First-principles data

* dried amorphous SiO2, with strained, exposed Si and 1.4 free OH per nm², band of the symmetric C-H stretch of CH3 bonded to Si (3 modes per cell) at the reacting site after the step O-H* + SiMe3(NMe2) → O-SiMe3* + HNMe2, 1.5 nm² cell: r²SCAN+rVV10 (remark: one small patch, and a learned potential made the glass; the product may have lower forms) mean length of the stretching bonds 1.094 Å, Cartesian force constant between the bond's two atoms (along the bond) 30.0 eV/Å²
* cassiterite (SnO$_{2}$), Al substituting for Sn neighboring an O-site vacancy, charge +2, spin 1/2, about Cs symmetry, nucleus: Sn with 6 O at 2.04 to 2.13 Å, 4.61 Å from the atom with the most spin, mean of 2 alike: r²SCAN on HSE06 geometries net spin on the atom (in its Voronoi cell) 0.000 electrons
* otherwise clean Si(001)-2×1, with its top three layers of Ge, reaction H* + H* → H2(g) (recombinative desorption) at neighbouring atoms of two dimers in one row (Ge-H and Ge-H), 2.36 nm² cell: transition-state theory on r²SCAN+rVV10 (remark: this method missed its lab check on barriers; a state with two lone dangling bonds may have a lower, spin-polarized form) log10 of the rate constant of crossing the barrier in s⁻¹ (400 °C) 0.4, log10 of the rate constant of crossing the barrier in s⁻¹ (600 °C) 3.5, log10 of the rate constant of crossing the barrier in s⁻¹ (800 °C) 5.5, log10 of the rate constant of crossing the barrier in s⁻¹ (1000 °C) 6.9
* amorphous HfO$_{2}$ surface with OH at an areal density of 6.7 nm⁻², C atom (bonded to H, O and 2 C) of intact adsorbed iPrOH, coverage 0.84 per nm²: r²SCAN ΔSCF on r²SCAN+rVV10 geometries (remark: its lab check passed, but had no case like this; one small patch, and a learned potential made the glass) core-level C 1s binding energy (from the vacuum level of the adsorbate-free surface, calibrated to one measured line) 291.36 eV